DFT results

| Crystal | Symmetry | Functional | Electrical resistivity at 300 K [uOhm cm] |
|---|---|---|---|
| AgRu2 | P63/mmc | DFT-PBEsol | 24.7 |